At the DFT (LDA) level, wurtzite AlN co-doped with Zn (4.17% of cation sites) and Si (4.17% of cation sites) (unstressed, disorder represented by a single Al44Zn2Si2N48 quasirandom cell) shows a static permittivity perpendicular to c (at fixed strain) of 8.21 and a static permittivity along c (at fixed strain) of 9.67.

According to rev-vdW-DF2, CH3CH2CH2CH3(ads) on Al3Ti(110) with Al termination has a C-C bond length within the adsorbate of 1.53 Å.

At the HSE06//r2SCAN+rVV10 level, the reaction HCl(g) → HCl(surface, split or whole) on m-ZrO2(-111), initially bare, θ(HCl) = 10.5 nm⁻² (simulation cell with a 1.33 nm² cross-section parallel to the surface) (remark: not checked against measurements; a rebuilt layer, which a real surface needn't reach) shows a mean reaction energy (from zero up to this coverage) of -0.77 eV and a mean reaction energy (from 6.8 per nm² up to this coverage) of 0.02 eV.

According to B2GP-PLYP-D3(BJ)//ωB97X-D3(BJ), the gas-phase dissociative ionization e⁻ + ZnCl(OMe) → Zn(OMe) + Cl⁺ + 2 e⁻ (remark: not checked against measurements) has a thermochemical threshold energy at 0 K of 17.28 eV.